{"formula": "RbLiGeF6", "sg": "P312", "xc": "HSE06 hybrid DFT", "onset of strong absorption (10 per μm) [eV]": 9.523, "reflectance at 589 nm [%]": 2.090, "refractive index at 589 nm": 1.338, "extinction coefficient at 589 nm": 0.000, "refractive index at 193 nm": 1.390, "extinction coefficient at 193 nm": 0.000}
{"formula": "α-PbO2-type SnO2", "sg": "Pbcn", "case": "(100) biaxial strain, ε = -1.5%", "lab value": "unstrained SnO2 (tetragonal, P42/mnm): refractive index = 1.997 (293 K)", "xc": "HSE06 hybrid DFT", "onset of strong absorption (10 per μm) [eV]": 5.016, "reflectance at 589 nm [%]": 10.22, "refractive index at 589 nm": 1.940, "extinction coefficient at 589 nm": 0.000, "refractive index at 193 nm": 2.166, "extinction coefficient at 193 nm": 0.353}
{"formula": "Ga2SiSe", "sg": "I-42d", "case": "shear strain of +1.5% between the [100] and [001] directions", "xc": "r2SCAN meta-GGA", "onset of strong absorption (10 per μm) [eV]": 2.065, "reflectance at 589 nm [%]": 40.69, "refractive index at 589 nm": 4.450, "extinction coefficient at 589 nm": 0.556, "refractive index at 193 nm": 1.308, "extinction coefficient at 193 nm": 2.565}
{"formula": "Ga3AlSe3S", "sg": "P3m1", "case": "at 4.5 gigapascals", "xc": "r2SCAN+rVV10", "onset of strong absorption (10 per μm) [eV]": 3.145, "reflectance at 589 nm [%]": 25.67, "refractive index at 589 nm": 3.053, "extinction coefficient at 589 nm": 0.049, "refractive index at 193 nm": 2.076, "extinction coefficient at 193 nm": 2.419}
{"formula": "Li2CdSiS2Se2", "sg": "Pc", "xc": "r2SCAN meta-GGA", "onset of strong absorption (10 per μm) [eV]": 3.596, "reflectance at 589 nm [%]": 17.19, "refractive index at 589 nm": 2.416, "extinction coefficient at 589 nm": 0.000, "refractive index at 193 nm": 2.319, "extinction coefficient at 193 nm": 1.188}
{"formula": "Ca5B3O9F", "sg": "Cm", "case": "shear strain of +4.5% between the [100] and [010] directions", "xc": "r2SCAN meta-GGA", "onset of strong absorption (10 per μm) [eV]": 6.814, "reflectance at 589 nm [%]": 6.675, "refractive index at 589 nm": 1.697, "extinction coefficient at 589 nm": 0.000, "refractive index at 193 nm": 2.073, "extinction coefficient at 193 nm": 0.091}
{"formula": "Cd2BiSbO6", "sg": "R-3", "xc": "GW (G0W0 from r2SCAN)", "onset of strong absorption (10 per μm) [eV]": 4.001, "reflectance at 589 nm [%]": 13.90, "refractive index at 589 nm": 2.189, "extinction coefficient at 589 nm": 0.000, "refractive index at 193 nm": 2.154, "extinction coefficient at 193 nm": 0.994}
{"formula": "Ca2Si3O8", "sg": "C2/m", "xc": "TM", "onset of strong absorption (10 per μm) [eV]": 6.004, "reflectance at 589 nm [%]": 8.809, "refractive index at 589 nm": 1.844, "extinction coefficient at 589 nm": 0.000, "refractive index at 193 nm": 2.159, "extinction coefficient at 193 nm": 0.192}
{"formula": "MgCd2Zn2O5", "sg": "I-4m2", "xc": "r2SCAN meta-GGA", "onset of strong absorption (10 per μm) [eV]": 2.585, "reflectance at 589 nm [%]": 13.01, "refractive index at 589 nm": 2.047, "extinction coefficient at 589 nm": 0.359, "refractive index at 193 nm": 1.916, "extinction coefficient at 193 nm": 0.568}
{"formula": "MgB2GeO6", "sg": "R-3", "case": "at 4 GPa", "xc": "DD-PBE0", "onset of strong absorption (10 per μm) [eV]": 9.207, "reflectance at 589 nm [%]": 6.189, "refractive index at 589 nm": 1.662, "extinction coefficient at 589 nm": 0.000, "refractive index at 193 nm": 1.777, "extinction coefficient at 193 nm": 0.000}
{"formula": "Sr2HfTiO6", "sg": "P4/mmm", "case": "at 2.5 GPa", "xc": "r2SCAN meta-GGA", "onset of strong absorption (10 per μm) [eV]": 3.647, "reflectance at 589 nm [%]": 15.16, "refractive index at 589 nm": 2.275, "extinction coefficient at 589 nm": 0.000, "refractive index at 193 nm": 2.127, "extinction coefficient at 193 nm": 0.571}
{"formula": "CdAs2", "sg": "I4122", "case": "+2% biaxial strain in the (110) plane", "xc": "HSE06 hybrid DFT", "onset of strong absorption (10 per μm) [eV]": 2.114, "reflectance at 589 nm [%]": 37.07, "refractive index at 589 nm": 4.058, "extinction coefficient at 589 nm": 0.458, "refractive index at 193 nm": 1.437, "extinction coefficient at 193 nm": 2.222}
{"formula": "γ-Si3N4", "case": "+3% biaxial strain in (111), no Poisson relaxation", "lab value": "unstrained Si3N4 (phase not stated): refractive index = 2.03 (at 589 nm)", "xc": "DD-RSH-CAM", "onset of strong absorption (10 per μm) [eV]": 7.237, "reflectance at 589 nm [%]": 13.35, "refractive index at 589 nm": 2.151, "extinction coefficient at 589 nm": 0.000, "refractive index at 193 nm": 2.545, "extinction coefficient at 193 nm": 0.035}
{"formula": "PICl6", "sg": "P-421m", "case": "at 4 GPa", "xc": "HSE06+D3", "onset of strong absorption (10 per μm) [eV]": 4.266, "reflectance at 589 nm [%]": 11.45, "refractive index at 589 nm": 2.023, "extinction coefficient at 589 nm": 0.000, "refractive index at 193 nm": 1.557, "extinction coefficient at 193 nm": 0.538}
{"formula": "skippenite (Bi2Se2Te)", "sg": "R-3m", "xc": "BEEF-vdW", "onset of strong absorption (10 per μm) [eV]": 1.326, "reflectance at 589 nm [%]": 59.04, "refractive index at 589 nm": 5.378, "extinction coefficient at 589 nm": 3.442, "refractive index at 193 nm": 0.930, "extinction coefficient at 193 nm": 1.059}
{"formula": "Li5AgS4", "sg": "C2/m", "xc": "r2SCANh", "onset of strong absorption (10 per μm) [eV]": 1.627, "reflectance at 589 nm [%]": 36.09, "refractive index at 589 nm": 2.092, "extinction coefficient at 589 nm": 1.880, "refractive index at 193 nm": 2.044, "extinction coefficient at 193 nm": 0.761}
{"formula": "CaZrPb2O6", "sg": "F-43m", "case": "in the CaTiPb2O6 lattice", "xc": "r2SCAN meta-GGA", "onset of strong absorption (10 per μm) [eV]": 4.425, "reflectance at 589 nm [%]": 16.05, "refractive index at 589 nm": 2.337, "extinction coefficient at 589 nm": 0.000, "refractive index at 193 nm": 2.091, "extinction coefficient at 193 nm": 1.444}
{"formula": "Rb2TiClBr5", "sg": "I4mm", "case": "in the Rb2ZrClBr5 lattice", "xc": "r2SCAN0", "onset of strong absorption (10 per μm) [eV]": 4.096, "reflectance at 589 nm [%]": 9.339, "refractive index at 589 nm": 1.880, "extinction coefficient at 589 nm": 0.000, "refractive index at 193 nm": 1.403, "extinction coefficient at 193 nm": 0.930}
{"formula": "CdNb2O6", "sg": "C2/m", "case": "-3.6% biaxial strain in (001), no Poisson relaxation", "xc": "DSH", "onset of strong absorption (10 per μm) [eV]": 6.507, "reflectance at 589 nm [%]": 11.73, "refractive index at 589 nm": 2.042, "extinction coefficient at 589 nm": 0.000, "refractive index at 193 nm": 2.812, "extinction coefficient at 193 nm": 0.085}
{"formula": "POCl3", "sg": "Pmn21", "xc": "r2SCAN+D3(BJ)", "onset of strong absorption (10 per μm) [eV]": 6.291, "reflectance at 589 nm [%]": 6.260, "refractive index at 589 nm": 1.667, "extinction coefficient at 589 nm": 0.000, "refractive index at 193 nm": 2.143, "extinction coefficient at 193 nm": 0.209}
{"formula": "Li2LaYS4", "sg": "I-4m2", "case": "in the Li2YLuS4 lattice", "xc": "DFT (PBEsol)", "onset of strong absorption (10 per μm) [eV]": 2.579, "reflectance at 589 nm [%]": 26.34, "refractive index at 589 nm": 3.105, "extinction coefficient at 589 nm": 0.105, "refractive index at 193 nm": 2.442, "extinction coefficient at 193 nm": 1.732}
{"formula": "Rb2VSeCl5", "sg": "I4mm", "case": "in the Rb2NbSeCl5 lattice", "xc": "r2SCANh", "onset of strong absorption (10 per μm) [eV]": 2.489, "reflectance at 589 nm [%]": 18.11, "refractive index at 589 nm": 2.481, "extinction coefficient at 589 nm": 0.023, "refractive index at 193 nm": 1.804, "extinction coefficient at 193 nm": 0.904}
{"formula": "Ga4AlP5", "sg": "I-4m2", "case": "at 6 GPa", "xc": "DFT (PBEsol)", "onset of strong absorption (10 per μm) [eV]": 2.972, "reflectance at 589 nm [%]": 32.19, "refractive index at 589 nm": 3.622, "extinction coefficient at 589 nm": 0.021, "extinction coefficient at 193 nm": 3.040}
{"formula": "gamma-Bi2Sn2O7", "case": "+2% strain along the [110] axis, no transverse cell relaxation", "xc": "DFT (PBEsol)", "onset of strong absorption (10 per μm) [eV]": 3.383, "reflectance at 589 nm [%]": 20.91, "refractive index at 589 nm": 2.685, "extinction coefficient at 589 nm": 0.000, "refractive index at 193 nm": 1.561, "extinction coefficient at 193 nm": 1.773}